crystal & symmetry & system & method & result \\
\hline
Au$_{9}$Ca$_{2}$Sn & C2/m & - & HSE06 & DOS within ~0.4 eV of E$_{F}$ 0.297 states/eV per atom \\
Cu10Sn3 & P63/m & Li substituting for Cu (site 1 of 4), 1 in 20 & WC & DOS within ~0.4 eV of E$_{F}$ 0.217 states/eV per atom \\
RuFeIr6 & P4/mmm & - & r²SCAN & DOS within ~0.4 eV of E$_{F}$ 0.834 states/eV per atom; maximum spin magnetic moment on a single atom 3.341 Bohr magnetons \\
CHf$_{3}$SiTa & Aem2 & - & r²SCAN & DOS within ~0.4 eV of E$_{F}$ 0.391 states/eV per atom; arithmetic mean of the Voigt and Reuss shear moduli 123.6 GPa; Hill-averaged Young's modulus 301.7 GPa; Poisson's ratio from the Hill-averaged bulk and shear moduli 0.220; longitudinal wave speed c$_{L}$ in a polycrystal 5.126 km/s; shear sound speed (polycrystalline) 3.070 km/s \\
BaMnP & P4/nmm & - & r²SCAN & DOS within ~0.4 eV of E$_{F}$ 0.604 states/eV per atom; spin polarization P close to the Fermi level -27.90 %; maximum spin magnetic moment on a single atom 2.037 Bohr magnetons \\
BaPtIn3 & P4/nmm & neutral In vacancy (next to 4 Pt), 30-atom cell & PBEsol & DOS within ~0.4 eV of E$_{F}$ 0.491 states/eV per atom \\
BiIn$_{2}$Ni$_{4}$Sn$_{5}$ & P$\bar{4}$2m & - & BEEF-vdW & DOS within ~0.4 eV of E$_{F}$ 0.423 states/eV per atom \\
Ta5MoSi8 & Amm2 & - & r²SCAN & DOS within ~0.4 eV of E$_{F}$ 0.403 states/eV per atom; excess enthalpy over a mechanical mixture of I4/mmm Mo$_{3}$Si$_{4}$ and I4/mmm Ta$_{3}$Si$_{4}$ 3.079 meV atom⁻¹ \\
CoPtSn8 & C222 & - & BLYP & DOS within ~0.4 eV of E$_{F}$ 0.462 states/eV per atom \\
Ba4In4AsP3 & Pm & - & LDA & DOS within ~0.4 eV of E$_{F}$ 0.216 states/eV per atom \\
Ag$_{4}$Bi$_{4}$CaPb$_{3}$ & Cm & - & r²SCAN & DOS within ~0.4 eV of E$_{F}$ 0.233 states/eV per atom \\
AgAuCr$_{2}$Pd$_{4}$ & I4/mmm & - & r²SCAN & DOS within ~0.4 eV of E$_{F}$ 0.744 states/eV per atom; spin polarization P close to the Fermi level 59.50 %; arithmetic mean of the Voigt and Reuss shear moduli 59.39 GPa; Hill-averaged Young's modulus 157.3 GPa; maximum spin magnetic moment on a single atom 3.665 Bohr magnetons; excess enthalpy over a mechanical mixture of P4/mmm CrPd$_{2}$Au and P4/mmm CrPd$_{2}$Ag -3.875 meV atom⁻¹ \\
F$_{6}$NbRb$_{2}$ & P$\bar{3}$m1 & oxygen-for-fluorine substitution (OF), with 8.33% oxygen & HSE06 & DOS within ~0.4 eV of E$_{F}$ 0.218 states/eV per atom \\
Al$_{5}$RhY & P4/mmm & neutral aluminum vacancy (VAl) (12-fold site), 56 atoms/cell & vdW-DF3-opt2 & DOS within ~0.4 eV of E$_{F}$ 0.296 states/eV per atom \\
AuCuSn2 & P1 & neutral Sn-on-Cu antisite (site 1 of 3), 24-atom cell & r²SCAN & DOS within ~0.4 eV of E$_{F}$ 0.367 states/eV per atom \\
orthorhombic PtSi & Pnma & - & PBEsol & DOS within ~0.4 eV of E$_{F}$ 0.237 states/eV per atom \\